Calculated properties

## palladium (111) surface, bare before adsorption, with 7.6 × 10¹⁴ H atoms/cm² adsorbed, removal of one surface atom as Pd(g), 0.79 nm² slab cell
r2SCAN+rVV10 results
remark: not checked against measurements; an upper bound; its electronic state is in doubt; r2SCAN+rVV10's magnetism here may be an artefact
lowest removal energy found among the sites, with any ligands supplied by the surface: 5.49 eV

## Cu(hfac)(cod) adsorbed on Cu(111), cod: 1,5-cyclooctadiene, hfac: hexafluoroacetylacetonate
detailed balance with unit sticking on rev-vdW-DF2 results
remark: this method missed its lab check on binding energies; some starts fell apart, so it may be short-lived
desorption rate constant at 200 °C, log10(k/s⁻¹): 7.6
desorption rate constant at 300 °C, log10(k/s⁻¹): 9.3
desorption rate constant at 400 °C, log10(k/s⁻¹): 10.6

## AlMe2Cl adsorbed on bare diamond(100), with symmetric dimers (2×1), coverage 0.99 per nm², intact
HSE06-D3//r2SCAN+rVV10 results
remark: the same calculation in r2SCAN+rVV10 missed its lab check; partly dissociated, with a bond stretched by over 18%; at best metastable, as a reacted form is lower in r2SCAN+rVV10
adsorption energy relative to half a free dimethylaluminum chloride molecule, [AlMe2Cl]2: -0.89 eV

## one Co atom on a free-standing octahedral (1T) HfS2 monolayer missing one S atom from its upper face
r2SCAN+rVV10 results
remark: this method missed its lab check
adsorption energy at the most stable site, relative to the isolated atom (positive = bound): 4.38 eV
transition-state energy for penetration relative to the free atom: -2.37 eV
energy at the most stable site relative to bulk Co: 0.52 eV
transition-state energy for passing through the sheet, relative to bulk Co: 2.52 eV
energy change from an adatom on the pristine sheet to the most stable site: -0.84 eV
saddle-point energy for permeation through the sheet, relative to an adatom on the pristine sheet: 1.17 eV

## wurtzite AlN with Hf on 6.25% of the cation sites and compensating vacancies on 2.08% of the cation sites, (0001) film at -3% biaxial strain, one quasi-random Al44Hf3N48 cell
LDA results
remark: not checked against measurements
static dielectric tensor component ε11 = ε22 at constant strain (3 ∥ c): 8.38
κ33 (static, fixed strain): 9.90

## reaction Al(N(CH3)2)I2* → AlI2* + N(CH3)2* on Al-terminated θ-CuAl2(001)
rev-vdW-DF2 results
length of the breaking Al-N bond in the transition state: 3.10 Å
rigid-slab imaginary frequency at the first-order saddle point, given as a positive number: 81 cm-1
net adsorbate charge at the transition state from Bader analysis: -1.18 e
ZPE correction to Ea,fwd: -0.06 eV

## gas-phase dissociative electron attachment e⁻ + Se(SiMe3)Cl → SeCl + SiMe3⁻
B2GP-PLYP-D3(BJ)//ωB97X-D3(BJ) results
remark: not checked against measurements
thermochemical threshold Eth(0 K): 2.61 eV

## Ru(PhEt)(chd) adsorbed on Ru(10-11), PhEt: ethylbenzene, chd: 1,3-cyclohexadiene
detailed balance with unit sticking on optB88-vdW//rev-vdW-DF2 results
remark: the same calculation in rev-vdW-DF2 missed its lab check on binding energies
desorption rate constant at 200 °C, log10(k/s⁻¹): -4.0
desorption rate constant at 300 °C, log10(k/s⁻¹): -0.2
desorption rate constant at 400 °C, log10(k/s⁻¹): 2.5

## the gas-phase reaction BMe2(dmae) → BMe2 + dmae, dmae: 2-dimethylaminoethoxo
a collision-limit estimate on CCSD(T)//PBE0-D3(BJ) results
remark: not checked against measurements
log10(k∞,max/s⁻¹) at 200 °C: -43.9
log10(k∞,max/s⁻¹) at 300 °C: -32.4
log10(k∞,max/s⁻¹) at 400 °C: -24.4

## CoSi2, A step (close-packed, with a square microfacet) on the (111) surface, fluorite structure, unreconstructed, terrace ending in a whole Si-Co-Si layer, one layer high, from the vicinal (113) surface with terraces 5.4 Å wide, third lowest-energy edge termination in PBEsol at midway chemical potentials, whose least coordinated atom is Co with 4 neighbours, with 1 fewer Si atom per period than the crystal and its terraces would have
PBEsol results
remark: the same calculation in r2SCAN+rVV10 missed its lab check
ledge energy per edge period with μ at the mean of its pure-element bounds: 1561 meV
step formation energy β per unit length (chemical potentials halfway between the elemental limits): 415.6 meV/Å
cobalt-rich step-edge formation energy per repeat (μ_Co at its pure-element value): 1124 meV
silicon-rich step-edge formation energy per repeat (μ_Si at its pure-element value): 1999 meV

## hydrogen interstitial (H_i) in amorphous Ga-Zn oxide with Ga:Zn = 1:2, charge state q = -1, hydroxyl with r(O–Zn) = 2.04, 2.06, 2.08 Å and r(H···O) = 2.7 Å to the next O
r2SCAN results
remark: a learned potential made the glass; this method's wavenumbers just missed their lab check
harmonic O–H stretch wavenumber: 3711 cm-1
O–H bond length: 0.968 Å
net Bader charge of H: 0.57 e

## amorphous In-Ga-Zn oxide (In:Ga:Zn = 1:1:2), In atom (bonded to 5 O at 2.04 to 2.29 Å), defect-free, quenched sample 4
LAK on r2SCAN geometries results
remark: such values missed their lab check, which had only other elements; a learned potential made the glass
quadrupole coupling constant C_Q of ¹¹⁵In: -252 MHz

## amorphous In-Ga-Zn oxide (In:Ga:Zn = 3:1:2), O atom (bonded to 2 In and 1 Zn at 1.95 to 2.08 Å), defect-free, quenched sample 7
r2SCAN results
remark: such values missed their lab check; a learned potential made the glass
¹⁷O quadrupolar coupling constant C_Q: 3.31 MHz
EFG asymmetry parameter η: 0.04

## amorphous In-Ga-Zn oxide (In:Ga:Zn = 4:1:1), O atom (bonded to 3 In and 1 Zn; 2.74 Å from the defect) at an O vacancy holding one H (charge +1; as H on metal; the missing O was bonded to 2 In, 1 Ga and 1 Zn; nearest metals In at 2.1 Å, Ga at 2.1 Å, In at 2.2 Å, Zn at 2.4 Å and Zn at 3.4 Å)
LAK on r2SCAN geometries results
remark: such values missed their lab check; a learned potential made the glass
¹⁷O quadrupolar coupling constant C_Q: 1.51 MHz

## cleavage of the Zr–O bond by aqueous F⁻ in the Zr(OH)2F-OZr(OH)3 cluster model of ZrO2, 3 additional explicit H₂O, etchant at 1 mol L⁻¹, path starting with binding of the new group at the metal center
LC-ωPBE-D3(BJ)/SMD//B3LYP-D4 results
remark: this method missed its lab check; the change with temperature is unreliable; the metal has fewer neighbors than in many solids, so may react far more easily than its film; the metal may hold too few waters; ωB97M-V's barriers on metals are below measured ones; forms with a further bridge, which can be much lower, were left out
log10(k_Eyring/s⁻¹) per bond at 80 °C with 1 mol/L etchant: 4.2

## missing O atom near the interface of amorphous SiO2 with amorphous InGaZnO4, atomistic model 2, in the amorphous SiO2, 5.7 Å away from interface 2
HSE06 results
remark: one site in one model; one charge is only metastable; this method missed its lab check
thermodynamic transition level ε(+2/+1) relative to the valence band maximum of amorphous InGaZnO4: 2.80 eV

## F-loss channel forming BiF⁻ in DEA to gaseous BiF2
r2SCAN-D4//ωB97X-D3(BJ) results
remark: not checked against measurements
thermochemical threshold Eth(0 K): 2.50 eV

## second intermediate in the aqueous cleavage of the Si-Si bond of Si(SiH3)2(OH)-SiH3 (a cluster model of silicon) by HF2⁻, 3 further explicit waters, etchant at 1 mol/L, associative path; at this point: with the bond broken and a new group on the center
B3LYP-D4/C-PCM results
interatomic distance r(Si-Si) for the bond to the departing group: 3.955 Å
length of the new Si-F bond: 1.652 Å
∠(new ligand–central atom–leaving group): 177 degrees

## oxygen vacancy occupied by two hydrogen atoms in low-density amorphous InGaZnO4 (5.53 g/cm³), site-averaged
HSE06 + transition-state theory with r2SCAN prefactors results
remark: a learned potential made the glass; not checked against measurements
log10 hop frequency per second over the lowest barrier taking two H bonded to metals to H2, charge 0, 100 °C: -5.5
log10 hop frequency per second over the lowest barrier taking two H bonded to metals to H2, charge 0, 250 °C: -0.1
log10 hop frequency per second over the lowest barrier taking two H bonded to metals to H2, charge 0, 400 °C: 2.9

## Al in Fm-3m, slip by 1/6[11-2] on (111), under 3% tensile strain along the plane's normal, counting the work against that constant stress
LDA on r2SCAN geometries results
remark: not checked against measurements
unstable stacking-fault energy, relaxed only along the normal: 132 mJ/m²
generalised stacking fault energy at complete slip, with relaxation restricted to the normal direction: 107 mJ/m²

## hexagonal La2O3 in P-3m1, N on the O site paired with the H interstitial, charge 0, at a 6-fold site of O, C3v symmetry, local vibrational mode: the 2nd highest of 2, a bend or wag of H across its bond to N, 2-fold degenerate
r2SCAN results
harmonic wavenumber: 806 cm-1
harmonic vibrational wavenumber (fewer displacements, as in the comparison of functionals): 813 cm-1
harmonic LVM frequency ω after D-for-H substitution at the defect: 579 cm-1

## SnS2 bilayer with antiparallel layers shifting laterally from AbC AcB to AbC BaC stacking order, at 2 GPa vertical pressure, sites listed from the bottom up, capitals for anions
rev-vdW-DF2 results
remark: the same calculation in r2SCAN+rVV10 missed its lab check; sensitive to the choice of valence shells
width of a shear domain wall in the Frenkel–Kontorova model: 2.40 nm

## tetragonal (P42/nmc) Hf0.5Zr0.5O2 with Al on 12.5% of the cation sites, Ge on 6.25% of the cation sites and compensating vacancies on 3.12% of the O sites, stress-free, one quasi-random Hf13Zr13Al4Ge2O62 cell
LDA results
remark: not checked against measurements; the tetragonal cell is distorted, and is tetragonal only on average
smallest of the three pseudocubic lattice parameters: 4.977 Å
intermediate pseudocubic lattice parameter: 4.981 Å
longest pseudocubic lattice parameter: 5.114 Å

## a free-standing (110) film of 7 cation layers cut from rock salt (Fm-3m) GaN, bare
r2SCAN on r2SCAN+rVV10 geometries results
remark: not checked against measurements; unsure, as the film's gap is nearly or fully closed in r2SCAN+rVV10; it may have no barrier to the lower form; only metastable
surface energy per unit area (mean of both faces): 2.1 J/m2
E − E_bulk(wurtzite, P63mc): 1396.6 meV per cation
vacuum-level difference ΔE_vac between the two sides (absolute value): 0.01 eV